compound; space group; case; theory; remark; result
GaAl3P4; P-43m; interstitial F, an ordered alloy; r2SCAN with HSE06 band edges; a lower state may be missing; "maximum stable charge state, q_max 1 e; lowest thermodynamically stable charge state -1 e"
ordered Ga0.875Al0.125As; F-43m; interstitial W atom, an ordered alloy; r2SCAN with HSE06 band edges; "a lower state may be missing; a further charge may be stable"; "maximum stable charge state, q_max 2 e; lowest thermodynamically stable charge state 0.00 e"
anatase titanium dioxide; I41/amd; Ce dopant on a Ti site; DFT-HSE06; "a charge may not be stable; the carriers may be the host's own; a further charge may be stable; not checked against measurements"; maximum stable charge state, q_max 3 e
an adatom of N on free-standing monolayer 1T-ZrSe2; -; -; DFT-HSE06; -; "highest thermodynamically stable charge state 1 e; minimum stable charge state 0.00 e"
ordered Mg0.75Cd0.25Te; P-43m; Pb dopant on a Mg site, an ordered alloy; DFT-HSE06; a further charge may be stable; "maximum stable charge state, q_max 2 e; lowest thermodynamically stable charge state 0.00 e"
ordered In0.5Al0.5P; P-4m2; Ag dopant on an In site; DFT-HSE06; -; "maximum stable charge state, q_max 1 e; lowest thermodynamically stable charge state -2 e"
ordered AlSb0.125As0.875; F-43m; interstitial Cr atom, an ordered alloy; DD-RSH-CAM; "a lower state may be missing; a charge may not be stable; a further charge may be stable; this method missed its lab check"; maximum stable charge state, q_max 2 e
rutile germanium dioxide; P42/mnm; Si dopant on an O site; DD-RSH-CAM; a further charge may be stable; maximum stable charge state, q_max 6 e
cubic dysprosium oxide; -; Re dopant on a Dy site, on the 8a site with 6 O neighbours at a mean 2.28 Å; r2SCAN with HSE06 band edges; -; "maximum stable charge state, q_max 4 e; lowest thermodynamically stable charge state -1 e"
Al2SbAs; P-4m2; interstitial B, an ordered alloy; r2SCAN+rVV10 with HSE06 band edges; a lower state may be missing; "maximum stable charge state, q_max 1 e; lowest thermodynamically stable charge state -1 e"
ordered Ga0.75Al0.25P; P-43m; Sr dopant on an Al site, an ordered alloy; DD-RSH-CAM; this method missed its lab check; "maximum stable charge state, q_max 1 e; lowest thermodynamically stable charge state -1 e"